AlN2RuTi4 (P-6m2, no. 187) | r2SCAN+D3(BJ)-ATM | density of states within about 0.2 eV of the Fermi level 0.550 states/eV per atom